DFT results

Cu segregated to the Σ3 (112)[1-10] coherent twin STGB in body-centred cubic Mo, Mo-site substitution, solute areal density 8.22 nm⁻²
functional: r2SCAN + Landauer transport
remark: this method missed its lab check on pure metals' clean boundaries; may not be converged
added area-specific resistance vs. the undoped boundary: 0.203 fΩ m²
area-specific resistance: 0.863 fΩ m²
R̄: 50.9 %
Landauer conductance per unit area: 0.5893 ×10¹⁵ S/m²

C on an interstitial site of the asymmetric 53° grain boundary (12,-10,-2,3)/(-4,-6,10,13) of hcp Ru, rank 3 among 123 sites, lowest MLIP energy first, solute density 0.77 nm⁻²
functional: PBEsol + Landauer transport
remark: the same calculation in r2SCAN missed its lab check on pure metals' clean boundaries
added area-specific resistance vs. the undoped boundary: -0.007 fΩ m²
area-specific resistance: 0.781 fΩ m²
⟨R⟩ from the (12 -10 -2 3) grain side: 51.6 %
⟨R⟩ from the (-4 -6 10 13) grain side: 58.8 %
Landauer conductance per unit area: 0.7071 ×10¹⁵ S/m²

cobalt at the Σ13 (320) symmetric tilt boundary about the [001] axis in fcc copper, Cu-site substitution, solute areal density 4.34 nm⁻²
functional: r2SCAN + Landauer transport
remark: this method missed its lab check on pure metals' clean boundaries; the solute hardly binds there; the solute's site lies off the boundary plane; the functionals differ widely on the added resistance; what a magnetic solute adds depends strongly on the functional; may not be converged
added area-specific resistance vs. the undoped boundary: 0.040 fΩ m²
area-specific resistance: 0.157 fΩ m²
R̄: 15.5 %
Landauer conductance per unit area: 0.9845 ×10¹⁵ S/m²

H at the asymmetric 61.9° grain boundary (1 -5 5)/(-7 -1 1) (Σ17) in fluorite CoSi2, lowest-energy decoration found, 3.96 solute atoms per nm²
functional: PBEsol + Landauer transport
remark: the same calculation in r2SCAN missed its lab check on pure metals' clean boundaries; may depend on the cell's size; may not be converged
added area-specific resistance vs. the undoped boundary: -0.25 fΩ m²
area-specific resistance: 2.61 fΩ m²
1 − T̄ for electrons incident from the (1 -5 5) grain (T̄ = mean transmission probability): 67.8 %
1 − T̄ for electrons incident from the (-7 -1 1) grain (T̄ = mean transmission probability): 67.6 %
Landauer conductance per unit area: 0.2596 ×10¹⁵ S/m²

Ti at the Σ3 (111)[1-10] symmetric tilt grain boundary (coherent twin) in fcc Rh, substituting for Rh, 1.33 solute atoms per nm²
functional: r2SCAN + Landauer transport
remark: this method missed its lab check on pure metals' clean boundaries; may not be converged
added area-specific resistance vs. the undoped boundary: 0.0716 fΩ m²
area-specific resistance: 0.145 fΩ m²
R̄: 24.3 %
Landauer conductance per unit area: 1.675 ×10¹⁵ S/m²

N segregated at the fcc Ir Σ5 (310)[001] symmetric tilt GB, interstitially segregated, 1.07 solute atoms per square nanometre
functional: r2SCAN + Landauer transport
remark: this method missed its lab check on pure metals' clean boundaries; may not be converged
added area-specific resistance vs. the undoped boundary: -0.001 fΩ m²
area-specific resistance: 0.788 fΩ m²
R̄: 61.7 %
Landauer conductance per unit area: 0.7829 ×10¹⁵ S/m²

Mn substituting for Al at the Σ5 (310)[001] symmetric tilt grain boundary in L12 Al3Sc, 0.95 solute atoms per nm²
functional: PBEsol + Landauer transport
remark: the same calculation in r2SCAN missed its lab check on pure metals' clean boundaries; what a magnetic solute adds depends strongly on the functional; may not be converged
added area-specific resistance vs. the undoped boundary: 0.080 fΩ m²
area-specific resistance: 1.84 fΩ m²
R̄: 51.7 %
Landauer conductance per unit area: 0.2807 ×10¹⁵ S/m²

C54 TiSi<sub>2</sub> (101) twin boundary with Ti substituting for Si, coverage of 2.49 solute atoms per nm², with c the longest axis and a the shortest
functional: LAK + Landauer transport
remark: the same calculation in r2SCAN missed its lab check on pure metals' clean boundaries; may not be converged
added area-specific resistance vs. the undoped boundary: 1.34 fΩ m²
area-specific resistance: 2.31 fΩ m²
R̄: 59.9 %
Landauer conductance per unit area: 0.2596 ×10¹⁵ S/m²